| Formula | Symmetry | Theory | Result |
|---|---|---|---|
| tetragonal MnCs2F5 | P4/mmm, tetragonal | r²SCAN+U | average Cs Bader charge 0.93 e; average Mn Bader charge 2.02 e; average F Bader charge -0.78 e |
| monoclinic Zr7As4 | C2/m, monoclinic | r2SCAN | average Zr Bader charge 1.05 e; average As Bader charge -1.84 e |
| monoclinic alumina | P2_1/c, monoclinic | r2SCAN | average Al Bader charge 2.58 e; average O Bader charge -1.72 e |
| monoclinic Mo2Na5F13 | C2/m, monoclinic | r²SCAN+U | average Na Bader charge 0.91 e; average Mo Bader charge 2.62 e; average F Bader charge -0.75 e |
| orthorhombic VCoS2 | Pnma, orthorhombic | r2SCAN | average Co Bader charge 0.51 e; average V Bader charge 1.38 e; average S Bader charge -0.94 e |
| monoclinic Pd3CuAg3O8 | C2/m, monoclinic | r²SCAN+U | average Ag Bader charge 0.58 e; average Cu Bader charge 1.24 e; average Pd Bader charge 1.42 e; average O Bader charge -0.90 e |
| monoclinic Al2Au4Ca3 | C2/m, monoclinic | r2SCAN | average Ca Bader charge 1.43 e; average Au Bader charge -1.80 e; average Al Bader charge 1.45 e |
| triclinic ordered W0.5Mo0.5 | P-1, triclinic | r2SCAN | average W Bader charge -0.09 e; average Mo Bader charge 0.09 e |
| CaNi5 | P6/mmm | r2SCAN | average Ca Bader charge 1.36 e; average Ni Bader charge -0.27 e |
| monoclinic Ni5As4 | C2/m, monoclinic | r2SCAN | average Ni Bader charge 0.11 e; average As Bader charge -0.14 e |
| tetragonal In4Y3Ge | I4/mcm, tetragonal | r2SCAN | average Y Bader charge 1.56 e; average In Bader charge -0.79 e; average Ge Bader charge -1.51 e |
| hexagonal Al3Co | P6_3/mmc, hexagonal | r2SCAN | average Co Bader charge -4.40 e; average Al Bader charge 1.47 e |
| monoclinic Ga8ZnAu2 | C2/m, monoclinic | r2SCAN | average Au Bader charge -0.75 e; average Zn Bader charge 0.34 e; average Ga Bader charge 0.15 e |
| monoclinic C9H15NO7 | Cc, monoclinic | r²SCAN+rVV10 | average C Bader charge 0.58 e; average H Bader charge 0.25 e; average O Bader charge -1.19 e; average N Bader charge -0.65 e |
| tetragonal CoTa4Si | P4/mcc, tetragonal | r2SCAN | average Ta Bader charge 0.68 e; average Co Bader charge -1.42 e; average Si Bader charge -1.31 e |
| Ca2MnSnCl8 | P2/m | r²SCAN+U+rVV10 | average Ca Bader charge 1.60 e; average Mn Bader charge 1.48 e; average Sn Bader charge 1.38 e; average Cl Bader charge -0.76 e |
| rhombohedral Pt8La3Ca | R3m, rhombohedral | r2SCAN | average Ca Bader charge 1.39 e; average La Bader charge 1.55 e; average Pt Bader charge -0.75 e |
| trigonal Al2GaPd2 | P-3m1, trigonal | r2SCAN | average Pd Bader charge -1.98 e; average Ga Bader charge 0.45 e; average Al Bader charge 1.75 e |
| SrFeSbO5 | C2/c | r²SCAN+U | average Sr Bader charge 1.66 e; average Fe Bader charge 1.84 e; average Sb Bader charge 3.11 e; average O Bader charge -1.32 e |
| cubic Al2PdLi | Fm-3m, cubic | r2SCAN | average Li Bader charge 0.83 e; average Pd Bader charge -3.51 e; average Al Bader charge 1.34 e |
| monoclinic ordered Mg0.25Zn0.75O | Cm, monoclinic | r2SCAN | average Mg Bader charge 1.74 e; average Zn Bader charge 1.27 e; average O Bader charge -1.39 e |
| hexagonal Sn2FeSc6 | P-62m, hexagonal | r2SCAN | average Sc Bader charge 1.32 e; average Fe Bader charge -3.25 e; average Sn Bader charge -2.34 e |
| orthorhombic Ga4AgPdY2 | Amm2, orthorhombic | r2SCAN | average Y Bader charge 1.66 e; average Pd Bader charge -1.12 e; average Ag Bader charge -0.87 e; average Ga Bader charge -0.33 e |
| Ba4Sn9Bi3 | P63/mmc | r2SCAN | average Ba Bader charge 1.24 e; average Sn Bader charge -0.40 e; average Bi Bader charge -0.44 e |